- CrAl7 in Fm-3m, Al_Cr^0, 32-atom cell, Al-rich growth conditions: MACE-MPA-0 (machine-learned potential) ΔEf 0.1 eV
- Zr5N5O2 in C2/m, C_i^0, 36 atoms per supercell: DFT (r2SCAN) largest atomic shift in the host crystal 0.250 Å